Relaxed structures from a DFT study of Pt at the coincidence interface of Mo(110) with Ti-terminated TiN(111)

They can include metastable forms and reference structures, such as a clean host or a free molecule. Learned potentials proposed many of the starting structures, and made any amorphous part.

A periodic cell (Mo83N39PtTi52), relaxed in r2SCAN with the first 40 atoms held:
175
Lattice="7.2762 2.5725 0 -1.819 12.8626 0 1.4082 1.3979 23.1221" pbc="T T T"
N 3.259 3.461 18.85
N 6.189 3.461 18.849
N 0.016 13.747 18.849
N 1.681 6.017 18.855
N 4.643 6.024 18.851
N 7.595 6.029 18.851
N 3.031 8.578 18.867
N 5.992 8.583 18.862
N 7.358 11.148 18.868
N 1.496 11.155 18.86
N 4.421 11.15 18.865
N 2.935 13.741 18.851
N 5.852 13.734 18.855
Ti 1.846 2.611 20.042
Ti 4.768 2.605 20.049
Ti 3.209 5.189 20.025
Ti 6.176 5.189 20.032
Ti 1.546 7.737 20.031
Ti 4.521 7.745 20.024
Ti 7.502 7.755 20.022
Ti 2.92 10.304 20.05
Ti 5.861 10.306 20.041
Ti -0.001 10.304 20.053
Ti 1.472 12.885 20.053
Ti 4.369 12.88 20.054
Ti 5.852 15.462 20.052
Mo 3.229 3.897 22.427
Mo 5.931 3.897 22.409
Mo 2.426 6.517 22.389
Mo 5.132 6.501 22.402
Mo 7.82 6.482 22.423
Mo 1.534 9.121 22.399
Mo 4.26 9.118 22.399
Mo 6.982 9.105 22.392
Mo 0.562 11.66 22.371
Mo 3.323 11.675 22.378
Mo 6.073 11.687 22.39
Mo -0.437 14.193 22.389
Mo 2.311 14.204 22.375
Mo 5.072 14.217 22.37
Mo 0.957 1.246 1.496
Mo 0.06 3.826 1.527
Mo 2.779 3.825 1.518
Mo 5.505 3.821 1.507
Mo 1.898 6.399 1.511
Mo 4.619 6.4 1.523
Mo 0.982 8.979 1.476
Mo 3.717 8.975 1.484
Mo 6.448 8.974 1.495
Mo 0.055 11.546 1.47
Mo 2.789 11.549 1.468
Mo 5.523 11.551 1.471
Mo 1.868 14.109 1.487
Mo 4.599 14.113 1.475
Mo 1.886 2.54 3.727
Mo 4.61 2.54 3.719
Mo 0.973 5.119 3.727
Mo 3.702 5.115 3.731
Mo 6.434 5.113 3.729
Mo 0.066 7.69 3.714
Mo 2.791 7.69 3.716
Mo 5.518 7.691 3.722
Mo -0.842 10.26 3.704
Mo 1.887 10.261 3.703
Mo 4.616 10.263 3.71
Mo 0.972 12.833 3.709
Mo 3.703 12.833 3.704
Mo 5.518 15.404 3.714
Mo 0.977 8.981 5.944
Mo 3.702 8.976 5.936
Mo 0.074 11.555 5.936
Mo 2.801 11.551 5.949
Mo 5.524 11.554 5.941
Mo 0.981 1.26 5.959
Mo 0.065 3.836 5.96
Mo 2.794 3.833 5.958
Mo 5.524 3.832 5.961
Mo 1.877 6.412 5.965
Mo 4.616 6.406 5.956
Mo 6.435 8.984 5.958
Mo 1.9 14.118 5.964
Mo 4.62 14.122 5.952
Mo -0.811 10.291 8.135
Mo 1.894 2.546 8.192
Mo 4.622 2.553 8.184
Mo 0.973 5.115 8.182
Mo 3.701 5.113 8.189
Mo 6.436 5.115 8.193
Mo 0.037 7.716 8.19
Mo 2.792 7.694 8.159
Mo 5.511 7.692 8.178
Mo 1.896 10.266 8.157
Mo 4.617 10.263 8.154
Mo 0.994 12.847 8.177
Mo 3.749 12.834 8.187
Mo 5.539 15.42 8.183
Mo 1.031 1.274 10.409
Mo 2.78 3.819 10.407
Mo 5.532 3.843 10.412
Mo 1.845 6.386 10.384
Mo 4.559 6.37 10.386
Mo 7.314 6.374 10.4
Mo 6.41 8.886 10.379
Mo 1.05 8.979 10.384
Mo 3.703 9.006 10.399
Mo 0.106 11.554 10.373
Mo 2.781 11.581 10.354
Mo 1.958 14.133 10.399
Mo 4.681 14.217 10.361
Pt 5.544 11.604 10.468
Ti 1.81 2.596 12.727
Ti 4.703 2.593 12.727
Ti 0.344 5.179 12.738
Ti 3.274 5.178 12.727
Ti 6.186 5.176 12.73
Ti 4.67 7.748 12.748
Ti 5.991 10.296 12.732
Ti 1.422 12.875 12.741
Ti 4.339 12.869 12.703
Ti 5.781 15.449 12.723
Ti 1.697 7.743 12.758
Ti 0.042 10.293 12.765
Ti 2.991 10.286 12.779
N 3.255 1.734 13.931
N 1.775 4.328 13.917
N 4.697 4.32 13.922
N 7.615 4.313 13.926
N 0.215 6.901 13.911
N 3.178 6.902 13.916
N 6.12 6.904 13.912
N 1.567 9.458 13.939
N 4.537 9.471 13.913
N 0.007 12.017 13.931
N 2.944 12.023 13.929
N 5.886 12.024 13.906
N 4.357 14.588 13.922
Ti 3.222 3.462 15.127
Ti 6.149 3.456 15.124
Ti 1.701 6.044 15.13
Ti 4.64 6.041 15.13
Ti 7.57 6.039 15.129
Ti 0.133 8.601 15.133
Ti 3.087 8.609 15.14
Ti 6.03 8.613 15.135
Ti 1.514 11.169 15.136
Ti 4.464 11.174 15.123
Ti -0.023 13.739 15.125
Ti 2.912 13.736 15.12
Ti 5.843 13.735 15.118
N 1.792 2.597 16.384
N 4.719 2.595 16.386
N 3.196 5.169 16.381
N 6.136 5.168 16.382
N 1.628 7.739 16.391
N 4.58 7.74 16.388
N 7.53 7.741 16.382
N 0.063 10.31 16.396
N 3.008 10.312 16.398
N 5.951 10.312 16.392
N 1.476 12.884 16.394
N 4.406 12.882 16.393
N 5.825 15.456 16.389
Ti 1.748 4.311 17.648
Ti 3.122 6.873 17.642
Ti 6.074 6.878 17.643
Ti 1.56 9.436 17.649
Ti 4.502 9.437 17.648
Ti 7.447 9.441 17.643
Ti 5.902 12.012 17.649
Ti 4.693 4.313 17.651
Ti 7.631 4.314 17.654
Ti 0.046 12.019 17.652
Ti 2.974 12.016 17.651
Ti 1.469 14.602 17.655
Ti 4.398 14.597 17.651

A periodic cell (Mo83N39PtTi52), relaxed in r2SCAN with the first 40 atoms held:
175
Lattice="7.2762 2.5725 0 -1.819 12.8626 0 1.4082 1.3979 23.1221" pbc="T T T"
N 3.259 3.461 18.85
N 6.189 3.461 18.849
N 0.016 13.747 18.849
N 1.681 6.017 18.855
N 4.643 6.024 18.851
N 7.595 6.029 18.851
N 3.031 8.578 18.867
N 5.992 8.583 18.862
N 7.358 11.148 18.868
N 1.496 11.155 18.86
N 4.421 11.15 18.865
N 2.935 13.741 18.851
N 5.852 13.734 18.855
Ti 1.846 2.611 20.042
Ti 4.768 2.605 20.049
Ti 3.209 5.189 20.025
Ti 6.176 5.189 20.032
Ti 1.546 7.737 20.031
Ti 4.521 7.745 20.024
Ti 7.502 7.755 20.022
Ti 2.92 10.304 20.05
Ti 5.861 10.306 20.041
Ti -0.001 10.304 20.053
Ti 1.472 12.885 20.053
Ti 4.369 12.88 20.054
Ti 5.852 15.462 20.052
Mo 3.229 3.897 22.427
Mo 5.931 3.897 22.409
Mo 2.426 6.517 22.389
Mo 5.132 6.501 22.402
Mo 7.82 6.482 22.423
Mo 1.534 9.121 22.399
Mo 4.26 9.118 22.399
Mo 6.982 9.105 22.392
Mo 0.562 11.66 22.371
Mo 3.323 11.675 22.378
Mo 6.073 11.687 22.39
Mo -0.437 14.193 22.389
Mo 2.311 14.204 22.375
Mo 5.072 14.217 22.37
Mo 0.94 1.242 1.495
Mo 0.042 3.82 1.525
Mo 2.76 3.818 1.517
Mo 5.487 3.817 1.505
Mo 1.881 6.393 1.511
Mo 4.603 6.391 1.524
Mo 0.969 8.972 1.473
Mo 3.702 8.968 1.481
Mo 6.43 8.966 1.496
Mo 0.038 11.541 1.469
Mo 2.774 11.543 1.465
Mo 5.509 11.544 1.467
Mo 1.852 14.102 1.485
Mo 4.583 14.108 1.472
Mo 1.852 2.53 3.724
Mo 4.585 2.541 3.704
Mo 0.944 5.105 3.727
Mo 3.675 5.103 3.731
Mo 6.415 5.098 3.741
Mo 0.037 7.681 3.711
Mo 2.763 7.679 3.716
Mo 5.49 7.68 3.72
Mo -0.877 10.243 3.685
Mo 1.861 10.251 3.698
Mo 4.575 10.257 3.715
Mo 0.942 12.824 3.701
Mo 3.676 12.824 3.698
Mo 5.486 15.396 3.715
Mo 0.933 8.965 5.934
Mo 3.664 8.963 5.94
Mo 6.389 8.964 5.946
Mo 0.01 11.52 5.899
Mo 5.481 11.539 5.933
Mo 1.872 14.13 5.903
Mo 4.574 14.111 5.939
Mo 0.965 1.23 5.996
Mo 0.016 3.82 5.96
Mo 2.751 3.817 5.961
Mo 5.481 3.818 5.963
Mo 1.841 6.39 5.955
Mo 4.569 6.39 5.958
Mo 2.727 11.556 5.964
Mo 1.85 10.215 8.136
Mo -0.845 10.295 8.143
Mo 4.558 10.263 8.137
Mo 4.516 2.489 8.187
Mo 1.808 2.59 8.196
Mo 0.9 5.109 8.189
Mo 3.648 5.096 8.196
Mo 6.367 5.081 8.197
Mo -0.007 7.683 8.158
Mo 2.725 7.666 8.168
Mo 5.451 7.675 8.182
Mo 3.706 12.815 8.151
Pt 0.91 12.864 8.166
Mo 5.42 15.396 8.185
Mo 2.713 11.576 10.31
Mo 1 1.242 10.366
Mo 2.723 3.806 10.412
Mo 5.488 3.825 10.417
Mo 1.751 6.35 10.386
Mo 4.49 6.355 10.396
Mo 7.241 6.366 10.407
Mo 3.569 8.933 10.386
Mo 6.298 8.928 10.387
Mo 0.844 8.957 10.4
Mo -0.019 11.51 10.398
Mo 5.412 11.526 10.389
Mo 4.62 14.147 10.374
Mo 1.924 14.151 10.431
Ti 1.811 2.589 12.722
Ti 4.712 2.597 12.741
Ti 0.359 5.173 12.732
Ti 3.281 5.173 12.73
Ti 6.191 5.17 12.727
Ti 4.696 7.746 12.741
Ti 3.06 10.301 12.738
Ti 1.444 12.876 12.738
Ti 4.385 12.864 12.74
Ti 5.797 15.445 12.723
Ti 1.737 7.742 12.751
Ti 0.088 10.286 12.787
Ti 6.04 10.308 12.765
N 3.266 1.734 13.934
N 1.784 4.321 13.919
N 4.704 4.32 13.928
N 7.624 4.31 13.925
N 0.25 6.899 13.916
N 3.198 6.902 13.914
N 6.134 6.9 13.915
N 1.61 9.461 13.928
N 4.563 9.469 13.915
N 0.025 12.02 13.933
N 2.965 12.024 13.922
N 5.914 12.027 13.933
N 4.375 14.591 13.929
Ti 3.23 3.461 15.131
Ti 6.16 3.455 15.126
Ti 1.713 6.042 15.133
Ti 4.649 6.04 15.132
Ti 7.58 6.035 15.127
Ti 0.157 8.604 15.144
Ti 3.103 8.614 15.134
Ti 6.05 8.613 15.137
Ti 1.535 11.171 15.136
Ti 4.48 11.173 15.134
Ti -0.009 13.74 15.126
Ti 2.926 13.739 15.126
Ti 5.864 13.74 15.133
N 1.798 2.596 16.385
N 4.726 2.596 16.389
N 3.205 5.167 16.383
N 6.143 5.168 16.384
N 1.642 7.739 16.392
N 4.591 7.74 16.386
N 7.538 7.74 16.383
N 0.078 10.312 16.4
N 3.02 10.312 16.397
N 5.966 10.312 16.395
N 1.485 12.884 16.395
N 4.415 12.883 16.396
N 5.833 15.457 16.392
Ti 1.751 4.31 17.648
Ti 3.126 6.874 17.642
Ti 6.079 6.878 17.644
Ti 1.567 9.436 17.649
Ti 4.507 9.437 17.645
Ti 7.452 9.44 17.644
Ti 4.697 4.312 17.652
Ti 7.635 4.313 17.654
Ti 0.051 12.02 17.654
Ti 2.978 12.015 17.65
Ti 5.908 12.012 17.65
Ti 1.473 14.601 17.656
Ti 4.401 14.597 17.654

A periodic cell (Mo83N39PtTi52), relaxed in r2SCAN with the first 40 atoms held:
175
Lattice="7.2762 2.5725 0 -1.819 12.8626 0 1.4082 1.3979 23.1221" pbc="T T T"
N 3.259 3.461 18.85
N 6.189 3.461 18.849
N 0.016 13.747 18.849
N 1.681 6.017 18.855
N 4.643 6.024 18.851
N 7.595 6.029 18.851
N 3.031 8.578 18.867
N 5.992 8.583 18.862
N 7.358 11.148 18.868
N 1.496 11.155 18.86
N 4.421 11.15 18.865
N 2.935 13.741 18.851
N 5.852 13.734 18.855
Ti 1.846 2.611 20.042
Ti 4.768 2.605 20.049
Ti 3.209 5.189 20.025
Ti 6.176 5.189 20.032
Ti 1.546 7.737 20.031
Ti 4.521 7.745 20.024
Ti 7.502 7.755 20.022
Ti 2.92 10.304 20.05
Ti 5.861 10.306 20.041
Ti -0.001 10.304 20.053
Ti 1.472 12.885 20.053
Ti 4.369 12.88 20.054
Ti 5.852 15.462 20.052
Mo 3.229 3.897 22.427
Mo 5.931 3.897 22.409
Mo 2.426 6.517 22.389
Mo 5.132 6.501 22.402
Mo 7.82 6.482 22.423
Mo 1.534 9.121 22.399
Mo 4.26 9.118 22.399
Mo 6.982 9.105 22.392
Mo 0.562 11.66 22.371
Mo 3.323 11.675 22.378
Mo 6.073 11.687 22.39
Mo -0.437 14.193 22.389
Mo 2.311 14.204 22.375
Mo 5.072 14.217 22.37
Mo 0.953 1.246 1.498
Mo 0.056 3.827 1.525
Mo 2.776 3.824 1.519
Mo 5.5 3.822 1.506
Mo 1.895 6.4 1.511
Mo 4.614 6.4 1.524
Mo 0.98 8.978 1.476
Mo 3.713 8.977 1.483
Mo 6.444 8.973 1.496
Mo 0.053 11.545 1.469
Mo 2.785 11.549 1.469
Mo 5.52 11.553 1.471
Mo 1.866 14.109 1.486
Mo 4.596 14.114 1.476
Mo 1.879 2.541 3.724
Mo 4.604 2.541 3.721
Mo 0.965 5.118 3.729
Mo 3.699 5.115 3.729
Mo 6.429 5.114 3.731
Mo 0.059 7.691 3.711
Mo 2.784 7.693 3.718
Mo 5.512 7.693 3.723
Mo -0.85 10.261 3.702
Mo 1.881 10.264 3.706
Mo 4.609 10.262 3.708
Mo 0.965 12.833 3.709
Mo 3.696 12.833 3.706
Mo 5.513 15.405 3.714
Mo 0.962 8.978 5.933
Mo 2.788 11.555 5.944
Mo 5.516 11.553 5.941
Mo 4.615 14.129 5.942
Mo 0.979 1.255 5.97
Mo 0.055 3.834 5.956
Mo 2.784 3.834 5.961
Mo 5.516 3.833 5.963
Mo 1.878 6.408 5.952
Mo 4.603 6.409 5.957
Mo 3.697 8.986 5.953
Mo 6.414 8.986 5.962
Mo 0.065 11.551 5.953
Mo 1.881 14.124 5.956
Mo 3.732 12.876 8.13
Mo 1.877 2.551 8.188
Mo 4.614 2.554 8.19
Mo 0.953 5.117 8.183
Mo 3.689 5.116 8.19
Mo 6.422 5.116 8.192
Mo 0.054 7.696 8.15
Mo 2.771 7.696 8.167
Mo 5.503 7.693 8.175
Mo -0.84 10.269 8.168
Mo 1.881 10.261 8.153
Mo 4.577 10.296 8.193
Mo 1.009 12.835 8.198
Mo 5.529 15.421 8.188
Mo 1.006 1.26 10.406
Mo 2.756 3.831 10.408
Mo 5.53 3.833 10.41
Mo 1.814 6.366 10.38
Mo 4.557 6.366 10.392
Mo 7.287 6.381 10.399
Mo 3.678 8.898 10.389
Mo 0.979 9.024 10.393
Mo 6.382 8.967 10.39
Mo 0.07 11.594 10.361
Pt 2.825 11.619 10.45
Mo 5.602 11.57 10.374
Mo 4.646 14.121 10.39
Mo 1.923 14.206 10.379
Ti 1.807 2.594 12.725
Ti 4.699 2.587 12.72
Ti 0.35 5.175 12.732
Ti 3.276 5.176 12.73
Ti 6.185 5.171 12.727
Ti 4.677 7.749 12.748
Ti 3.024 10.286 12.736
Ti 1.415 12.865 12.695
Ti 5.785 15.448 12.733
Ti 1.711 7.742 12.754
Ti 0.028 10.286 12.77
Ti 6.008 10.303 12.768
Ti 4.373 12.861 12.76
N 3.257 1.726 13.919
N 1.778 4.324 13.917
N 4.698 4.317 13.922
N 7.615 4.31 13.926
N 0.23 6.898 13.919
N 3.182 6.904 13.911
N 6.125 6.902 13.915
N 1.582 9.464 13.921
N 4.537 9.466 13.921
N 0.012 12.019 13.928
N 2.946 12.017 13.907
N 5.895 12.024 13.944
N 4.359 14.587 13.929
Ti 3.226 3.458 15.125
Ti 6.147 3.45 15.124
Ti 1.705 6.042 15.133
Ti 4.64 6.04 15.13
Ti 7.573 6.035 15.128
Ti 0.141 8.605 15.14
Ti 3.088 8.608 15.137
Ti 6.04 8.613 15.135
Ti 1.521 11.17 15.12
Ti 4.464 11.167 15.134
Ti -0.016 13.738 15.118
Ti 2.91 13.735 15.117
Ti 5.851 13.738 15.134
N 1.793 2.595 16.383
N 4.72 2.594 16.386
N 3.2 5.165 16.382
N 6.137 5.168 16.381
N 1.632 7.739 16.392
N 4.583 7.74 16.386
N 7.531 7.739 16.383
N 0.069 10.311 16.398
N 3.008 10.311 16.396
N 5.957 10.31 16.396
N 1.478 12.882 16.391
N 4.406 12.882 16.395
N 5.828 15.457 16.39
Ti 1.749 4.31 17.647
Ti 3.123 6.872 17.642
Ti 6.075 6.878 17.645
Ti 1.563 9.437 17.65
Ti 4.502 9.436 17.646
Ti 7.449 9.44 17.644
Ti 4.693 4.313 17.651
Ti 7.633 4.313 17.654
Ti 0.049 12.02 17.652
Ti 2.974 12.016 17.65
Ti 5.903 12.011 17.651
Ti 1.47 14.601 17.651
Ti 4.397 14.597 17.654

A slab (Mo84N39PtTi52, net moment 7.2 μB), relaxed in r2SCAN with the first 40 atoms held:
176
Lattice="7.2762 2.5725 0 -1.819 12.8626 0 0 0 33.65" pbc="T T F"
N 1.835 0.884 12.577
N 0.319 3.456 12.578
N 3.259 3.461 12.578
N 6.189 3.461 12.577
N 1.681 6.017 12.583
N 4.643 6.024 12.578
N 0.082 8.575 12.595
N 3.031 8.578 12.595
N 5.992 8.583 12.59
N -1.424 11.161 12.583
N 1.496 11.155 12.588
N 4.421 11.15 12.592
N 2.935 13.741 12.579
Ti 1.846 2.611 13.77
Ti 4.768 2.605 13.777
Ti 0.226 5.182 13.75
Ti 3.209 5.189 13.752
Ti 6.176 5.189 13.76
Ti 1.546 7.737 13.759
Ti 4.521 7.745 13.751
Ti -0.001 10.304 13.781
Ti 2.92 10.304 13.777
Ti 5.861 10.306 13.769
Ti -1.424 12.889 13.78
Ti 1.472 12.885 13.781
Ti 4.369 12.88 13.781
Mo 1.382 1.33 16.116
Mo 5.931 3.897 16.137
Mo -0.294 6.532 16.12
Mo 2.426 6.517 16.117
Mo 5.132 6.501 16.129
Mo -1.203 9.114 16.118
Mo 1.534 9.121 16.127
Mo 4.26 9.118 16.127
Mo 0.562 11.66 16.099
Mo 3.323 11.675 16.106
Mo 2.311 14.204 16.103
Mo 5.072 14.217 16.098
Mo 0.544 3.909 16.151
Mo 3.229 3.897 16.155
Pt 1.584 11.192 4.638
Ti 1.794 2.6 6.508
Ti 4.728 2.598 6.506
Ti 0.254 5.174 6.497
Ti 3.191 5.179 6.501
Ti 6.132 5.179 6.496
Ti 1.649 7.745 6.5
Ti 4.582 7.751 6.505
Ti 0.113 10.327 6.468
Ti 3.037 10.322 6.474
Ti 5.98 10.331 6.514
Ti -1.43 12.898 6.503
Ti 1.506 12.889 6.471
Ti 4.451 12.896 6.506
N 0.34 1.745 7.638
N 3.277 1.757 7.644
N 1.742 4.318 7.635
N 4.68 4.318 7.634
N 0.195 6.887 7.636
N 3.135 6.888 7.639
N 6.077 6.891 7.634
N 1.591 9.458 7.632
N 4.543 9.453 7.642
N 0.054 12.032 7.634
N 2.992 12.031 7.635
N 5.92 12.027 7.645
N 4.396 14.606 7.641
Ti 1.828 0.89 8.858
Ti 0.29 3.458 8.852
Ti 3.228 3.462 8.854
Ti 6.165 3.458 8.853
Ti 1.682 6.031 8.852
Ti 4.626 6.031 8.852
Ti 0.132 8.598 8.858
Ti 3.082 8.598 8.858
Ti 6.018 8.599 8.854
Ti -1.403 11.165 8.857
Ti 1.533 11.169 8.85
Ti 4.475 11.162 8.859
Ti 2.937 13.752 8.858
N 1.788 2.601 10.115
N 4.723 2.602 10.117
N 0.243 5.167 10.116
N 3.186 5.17 10.115
N 6.128 5.171 10.113
N 1.625 7.739 10.117
N 4.573 7.738 10.116
N 0.078 10.31 10.123
N 3.016 10.309 10.124
N 5.959 10.308 10.122
N -1.44 12.888 10.116
N 1.49 12.888 10.12
N 4.42 12.884 10.119
Ti 0.354 1.741 11.385
Ti 3.289 1.741 11.387
Ti 1.744 4.31 11.38
Ti 4.69 4.313 11.384
Ti 0.169 6.869 11.377
Ti 3.117 6.874 11.374
Ti 6.071 6.878 11.377
Ti 1.562 9.441 11.377
Ti 4.5 9.439 11.38
Ti 0.051 12.023 11.38
Ti 2.976 12.019 11.378
Ti 5.905 12.017 11.38
Ti 4.401 14.6 11.383
Mo 2.362 2.641 18.341
Mo 5.093 2.641 18.331
Mo 0.579 7.797 18.343
Mo -0.346 10.374 18.319
Mo 2.39 10.374 18.324
Mo 5.124 10.372 18.331
Mo -1.271 12.935 18.322
Mo 1.461 12.94 18.317
Mo 4.195 12.944 18.316
Mo -0.367 2.645 18.351
Mo 1.465 5.224 18.371
Mo 4.184 5.221 18.363
Mo 3.304 7.796 18.357
Mo 6.024 7.797 18.369
Mo 1.462 1.359 20.56
Mo 0.561 3.932 20.572
Mo 3.287 3.931 20.57
Mo 6.012 3.931 20.565
Mo -0.352 6.513 20.57
Mo 2.378 6.511 20.572
Mo 5.108 6.507 20.573
Mo -1.256 9.084 20.556
Mo 1.471 9.085 20.561
Mo 4.197 9.086 20.566
Mo 0.56 11.653 20.552
Mo 3.291 11.655 20.553
Mo 2.373 14.223 20.556
Mo 5.104 14.224 20.553
Mo -0.35 2.65 22.802
Mo 2.379 2.649 22.799
Mo 5.108 2.649 22.796
Mo 1.469 5.224 22.802
Mo 4.198 5.223 22.802
Mo 0.559 7.797 22.798
Mo 3.288 7.797 22.8
Mo 6.017 7.796 22.801
Mo -0.351 10.368 22.791
Mo 2.378 10.369 22.793
Mo 5.107 10.369 22.796
Mo -1.259 12.939 22.794
Mo 1.469 12.939 22.793
Mo 4.197 12.94 22.791
Mo 1.47 1.362 25.036
Mo 0.561 3.935 25.041
Mo 3.29 3.934 25.04
Mo 6.018 3.934 25.038
Mo -0.352 6.511 25.04
Mo 2.378 6.51 25.041
Mo 5.107 6.509 25.041
Mo -1.261 9.084 25.035
Mo 1.467 9.084 25.037
Mo 4.195 9.084 25.038
Mo 0.559 11.655 25.033
Mo 3.287 11.656 25.034
Mo 2.379 14.225 25.034
Mo 5.107 14.226 25.033
Mo 5.11 2.65 27.162
Mo -0.346 2.651 27.163
Mo 2.382 2.65 27.163
Mo 1.471 5.224 27.163
Mo 4.2 5.224 27.163
Mo 0.556 7.797 27.162
Mo 3.286 7.797 27.163
Mo 6.016 7.797 27.163
Mo -0.353 10.369 27.162
Mo 2.375 10.369 27.162
Mo 5.103 10.37 27.162
Mo -1.258 12.94 27.162
Mo 1.469 12.94 27.161
Mo 4.196 12.94 27.161

A slab (Mo84N39PtTi52, net moment 7.5 μB), relaxed in r2SCAN with the first 40 atoms held:
176
Lattice="7.2762 2.5725 0 -1.819 12.8626 0 0 0 33.65" pbc="T T F"
N 1.835 0.884 12.577
N 0.319 3.456 12.578
N 3.259 3.461 12.578
N 6.189 3.461 12.577
N 1.681 6.017 12.583
N 4.643 6.024 12.578
N 0.082 8.575 12.595
N 3.031 8.578 12.595
N 5.992 8.583 12.59
N -1.424 11.161 12.583
N 1.496 11.155 12.588
N 4.421 11.15 12.592
N 2.935 13.741 12.579
Ti 1.846 2.611 13.77
Ti 4.768 2.605 13.777
Ti 0.226 5.182 13.75
Ti 3.209 5.189 13.752
Ti 6.176 5.189 13.76
Ti 1.546 7.737 13.759
Ti 4.521 7.745 13.751
Ti -0.001 10.304 13.781
Ti 2.92 10.304 13.777
Ti 5.861 10.306 13.769
Ti -1.424 12.889 13.78
Ti 1.472 12.885 13.781
Ti 4.369 12.88 13.781
Mo 1.382 1.33 16.116
Mo 5.931 3.897 16.137
Mo -0.294 6.532 16.12
Mo 2.426 6.517 16.117
Mo 5.132 6.501 16.129
Mo -1.203 9.114 16.118
Mo 1.534 9.121 16.127
Mo 4.26 9.118 16.127
Mo 0.562 11.66 16.099
Mo 3.323 11.675 16.106
Mo 2.311 14.204 16.103
Mo 5.072 14.217 16.098
Mo 0.544 3.909 16.151
Mo 3.229 3.897 16.155
Pt 5.896 12.019 4.632
Ti 1.795 2.607 6.497
Ti 4.737 2.601 6.504
Ti 0.251 5.181 6.504
Ti 3.193 5.173 6.494
Ti 6.131 5.179 6.499
Ti 1.647 7.743 6.494
Ti 4.593 7.755 6.502
Ti 0.083 10.313 6.474
Ti 3.032 10.322 6.502
Ti 5.984 10.338 6.479
Ti -1.433 12.898 6.497
Ti 1.51 12.889 6.512
Ti 4.457 12.888 6.482
N 0.342 1.744 7.631
N 3.278 1.744 7.636
N 1.742 4.318 7.634
N 4.681 4.318 7.634
N 0.201 6.885 7.638
N 3.135 6.89 7.628
N 6.077 6.891 7.636
N 1.595 9.456 7.629
N 4.526 9.459 7.632
N 0.053 12.037 7.636
N 2.987 12.028 7.64
N 4.396 14.612 7.642
N 5.929 12.031 7.699
Ti 4.623 6.032 8.85
Ti 3.075 8.595 8.848
Ti 1.823 0.887 8.852
Ti 0.29 3.46 8.851
Ti 3.229 3.457 8.852
Ti 6.167 3.462 8.853
Ti 1.687 6.028 8.851
Ti 0.15 8.59 8.863
Ti 6.016 8.605 8.851
Ti -1.401 11.186 8.864
Ti 1.529 11.164 8.85
Ti 4.46 11.161 8.864
Ti 2.943 13.742 8.855
N 1.789 2.6 10.114
N 4.723 2.6 10.115
N 0.241 5.167 10.113
N 3.187 5.169 10.113
N 6.127 5.173 10.113
N 1.628 7.735 10.12
N 4.572 7.74 10.114
N 0.079 10.311 10.124
N 3.013 10.308 10.122
N 5.958 10.309 10.122
N -1.441 12.892 10.119
N 1.49 12.886 10.118
N 4.421 12.885 10.122
Ti 0.354 1.741 11.385
Ti 3.288 1.742 11.386
Ti 1.745 4.309 11.38
Ti 4.69 4.314 11.383
Ti 0.167 6.867 11.377
Ti 3.117 6.874 11.374
Ti 6.07 6.877 11.376
Ti 1.563 9.442 11.38
Ti 4.501 9.438 11.379
Ti 0.052 12.023 11.383
Ti 2.976 12.021 11.382
Ti 5.905 12.016 11.379
Ti 4.398 14.6 11.385
Mo 2.362 2.641 18.341
Mo 5.092 2.641 18.331
Mo 0.578 7.796 18.343
Mo -0.346 10.373 18.319
Mo 2.389 10.373 18.324
Mo 5.124 10.371 18.331
Mo -1.272 12.935 18.322
Mo 1.461 12.939 18.317
Mo 4.195 12.944 18.316
Mo -0.368 2.645 18.351
Mo 1.465 5.223 18.371
Mo 4.184 5.221 18.363
Mo 3.304 7.796 18.357
Mo 6.023 7.796 18.369
Mo 1.462 1.358 20.56
Mo 0.56 3.931 20.573
Mo 3.286 3.93 20.57
Mo 6.011 3.93 20.565
Mo -0.353 6.512 20.57
Mo 2.377 6.51 20.572
Mo 5.108 6.506 20.573
Mo -1.257 9.083 20.556
Mo 1.47 9.084 20.561
Mo 4.196 9.085 20.566
Mo 0.56 11.652 20.552
Mo 3.29 11.654 20.553
Mo 2.372 14.222 20.556
Mo 5.104 14.223 20.553
Mo -0.351 2.649 22.802
Mo 2.378 2.648 22.799
Mo 5.107 2.648 22.796
Mo 1.468 5.222 22.802
Mo 4.197 5.222 22.802
Mo 0.558 7.796 22.799
Mo 3.287 7.795 22.8
Mo 6.016 7.795 22.801
Mo -0.352 10.367 22.791
Mo 2.377 10.368 22.793
Mo 5.106 10.368 22.796
Mo -1.26 12.937 22.794
Mo 1.468 12.938 22.793
Mo 4.196 12.939 22.791
Mo 1.469 1.361 25.036
Mo 0.56 3.934 25.041
Mo 3.289 3.933 25.04
Mo 6.017 3.933 25.038
Mo -0.353 6.509 25.04
Mo 2.377 6.508 25.041
Mo 5.106 6.507 25.042
Mo -1.262 9.082 25.035
Mo 1.466 9.083 25.037
Mo 4.194 9.083 25.039
Mo 0.558 11.654 25.033
Mo 3.286 11.654 25.034
Mo 2.378 14.224 25.035
Mo 5.106 14.225 25.033
Mo -0.347 2.649 27.163
Mo 2.381 2.649 27.163
Mo 5.109 2.648 27.162
Mo 1.469 5.223 27.163
Mo 4.199 5.222 27.163
Mo 0.555 7.796 27.162
Mo 3.284 7.795 27.163
Mo 6.015 7.795 27.163
Mo -0.354 10.367 27.162
Mo 2.373 10.368 27.162
Mo 5.102 10.368 27.162
Mo -1.259 12.938 27.162
Mo 1.468 12.939 27.161
Mo 4.195 12.939 27.161
